Calculated properties

1. bare AlN(10-10), N atom (bonded to 2 H and C, and to Al of the surface; donating an H bond to N) of intact adsorbed aniline, coverage 1.08 per nm²: r2SCAN on r2SCAN+rVV10 geometries ground-state Bader charge of N -1.43 e, final-state Bader charge of N, including the core-hole charge -1.33 e, increase in the adsorbate's Bader electron population with the core hole (an overestimate of the charge transfer) 0.19
2. bare NiAl(110), N atom (bonded to 2 C and Si, and to Al of the surface; one of 2 alike) of intact adsorbed SiH(NMe2)3, coverage 1.08 per nm²: r2SCAN on r2SCAN+rVV10 geometries (remark: at best metastable, as a reacted form is lower; the hole is probably overscreened in this small cell) final-state Bader charge of N, including the core-hole charge -1.37 e, increase in the adsorbate's Bader electron population with the core hole (an overestimate of the charge transfer) 0.37